First-principles data

transition-state theory on HSE06-D3(BJ)//r2SCAN+rVV10 run on methylated amorphous SiO2 (a model of SiOCH), with 2.8 Si-CH3 and 1.4 OH per nm², carrying the product of C-H* + RuO4 → C-(RuO4·H)*, H2 adsorbed, lateral cell area: 1.45 nm² (remark: not checked against measurements; one patch of a glass that a learned potential made; the slab may have a lower form) finished: log10 of the molecular desorption rate constant in s⁻¹ at 450 °C = 13.2
transition-state theory on HSE06-D3(BJ)//r2SCAN+rVV10 run on amorphous HfO2 with 6.7 OH per nm², HfCl4 adsorbed on a full inhibitor layer of 2,2,6,6-tetramethyl-3,5-heptanedione (enol) (bound by Hthd + OH* → C11H19O2* + H2O; 1.7 per nm²), 1.19 nm² cell (remark: not checked against measurements; one patch of a glass that a learned potential made; with estimated vibrations) finished: log10 of the molecular desorption rate constant in s⁻¹ at 150 °C = 10.7, log10 of the molecular desorption rate constant in s⁻¹ at 250 °C = 11.8, log10 of the molecular desorption rate constant in s⁻¹ at 350 °C = 12.6
transition-state theory on optB88-vdW//r2SCAN+rVV10 run on wz-CoO(0001) with 5.7 bridging OH nm⁻², as a model of the native oxide on cobalt, H2 adsorbed on a full inhibitor layer of aniline (bound by aniline + OH* → C6H6N* + H2O; 3.6 per nm²), lateral cell area: 1.40 nm² (remark: r2SCAN+rVV10 missed its lab check on layers' densities and losses; includes a rearrangement of the surface; the reference surface relaxed to a lower form; this method nearly closes the oxide's gap) finished: log10 of the molecular desorption rate constant in s⁻¹ at 150 °C = 12.0, log10 of the molecular desorption rate constant in s⁻¹ at 250 °C = 12.2, log10 of the molecular desorption rate constant in s⁻¹ at 350 °C = 12.4, log10 of the molecular desorption rate constant in s⁻¹ at 450 °C = 12.5
transition-state theory on optB88-vdW//r2SCAN+rVV10 run on bare Mo(110), Mo(CO)6 adsorbed on a full inhibitor layer of ethanethiol (bound by EtSH → C2H5S* + ½ H2; 5.9 per nm²), 1.54 nm² cell (remark: not checked against measurements; with estimated vibrations) finished: log10 of the molecular desorption rate constant in s⁻¹ at 150 °C = 11.0, log10 of the molecular desorption rate constant in s⁻¹ at 250 °C = 12.0, log10 of the molecular desorption rate constant in s⁻¹ at 350 °C = 12.7
transition-state theory on r2SCAN+rVV10 run on amorphous Si3N4 with 4.3 NH2 and 4.3 NH per nm², (cyclopentadienyl)tris(dimethylamido)hafnium adsorbed on a full inhibitor layer of benzenethiol (bound by PhSH + NH2* → C6H5S* + NH3; 3.4 per nm²), 1.16 nm² cell (remark: not checked against measurements; one patch of a glass that a learned potential made; the slab has a lower form; with estimated vibrations) finished: log10 of the molecular desorption rate constant in s⁻¹ at 150 °C = 11.7
transition-state theory on rev-vdW-DF2//r2SCAN+rVV10 run on clean ruthenium (0001) surface, methoxo(methyl)bis(methylcyclopentadienyl)hafnium adsorbed on a full inhibitor layer of butanethiol (bound by BuSH → C4H9S* + ½ H2; 5.7 per nm²), less one molecule per cell,, lateral cell area: 1.57 nm² (remark: not checked against measurements; with estimated vibrations) finished: log10 of the molecular desorption rate constant in s⁻¹ at 150 °C = 12.0
transition-state theory on optB88-vdW//r2SCAN+rVV10 run on bare W(110), pentakis(dimethylamido)tantalum adsorbed on a full inhibitor layer of acetic acid (bound by AcOH → C2H3O2* + ½ H2; 7.4 per nm²), less one molecule per cell,, 1.48 nm² cell (remark: not checked against measurements; with estimated vibrations) finished: log10 of the molecular desorption rate constant in s⁻¹ at 150 °C = 11.4, log10 of the molecular desorption rate constant in s⁻¹ at 250 °C = 13.0
transition-state theory on rev-vdW-DF2//r2SCAN+rVV10 run on a-Al2O3 (7.2 OH/nm²), MoCl5 adsorbed on a full inhibitor layer of butyl(dimethylamino)dimethylsilane (bound by SiMe2(nBu)(NMe2) + H* → SiC6H15* + C2H7N; 2.7 per nm²), lateral cell area: 1.11 nm² (remark: not checked against measurements; one patch of a glass that a learned potential made; the slab has a lower form; with estimated vibrations) finished: log10 of the molecular desorption rate constant in s⁻¹ at 250 °C = 12.4
transition-state theory on HSE06-D3(BJ)//r2SCAN+rVV10 run on amorphous WO3 with 4.1 OH per nm² (a model of tungsten's native oxide), H2 adsorbed, 1.46 nm² cell (remark: not checked against measurements; one patch of a glass that a learned potential made) finished: log10 of the molecular desorption rate constant in s⁻¹ at 150 °C = 12.9, log10 of the molecular desorption rate constant in s⁻¹ at 250 °C = 13.0, log10 of the molecular desorption rate constant in s⁻¹ at 350 °C = 13.0, log10 of the molecular desorption rate constant in s⁻¹ at 450 °C = 13.0
transition-state theory on rev-vdW-DF2//r2SCAN+rVV10 run on bare C54-phase TiSi2(001), tricarbonyl(trimethylenemethane)ruthenium adsorbed on a full inhibitor layer of butanal (bound by butanal → C4H7O* + H*; 3.8 per nm²), lateral cell area: 1.57 nm² (remark: not checked against measurements; the inhibitors move aside, over an unknown barrier; the slab has a lower form; with estimated vibrations) finished: log10 of the molecular desorption rate constant in s⁻¹ at 150 °C = 12.0
transition-state theory on optB88-vdW//r2SCAN+rVV10 run on pristine TiN(100), tricarbonyl(trimethylenemethane)ruthenium adsorbed on a full inhibitor layer of acetylacetone (enol) (bound by Hacac → C5H7O2* + ½ H2; 3.4 per nm²), lateral cell area: 1.78 nm² (remark: not checked against measurements; its electronic state is in doubt; with estimated vibrations) finished: log10 of the molecular desorption rate constant in s⁻¹ at 150 °C = 11.9, log10 of the molecular desorption rate constant in s⁻¹ at 250 °C = 13.0
transition-state theory on optB88-vdW//r2SCAN+rVV10 run on clean copper (111) surface, trichloro(cyclopentadienyl)hafnium adsorbed on a full inhibitor layer of aniline (bound by aniline → C6H6N* + ½ H2; 5.4 per nm²), less one molecule per cell,, lateral cell area: 1.48 nm² (remark: not checked against measurements; with estimated vibrations) finished: log10 of the molecular desorption rate constant in s⁻¹ at 150 °C = 10.4, log10 of the molecular desorption rate constant in s⁻¹ at 250 °C = 11.9, log10 of the molecular desorption rate constant in s⁻¹ at 350 °C = 12.8
transition-state theory on HSE06-D3(BJ)//r2SCAN+rVV10 run on H-terminated Si(110) (one H per top-layer Si atom), SiCl4 adsorbed, lateral cell area: 1.25 nm² (remark: not checked against measurements) finished: log10 of the molecular desorption rate constant in s⁻¹ at 150 °C = 11.9, log10 of the molecular desorption rate constant in s⁻¹ at 250 °C = 12.7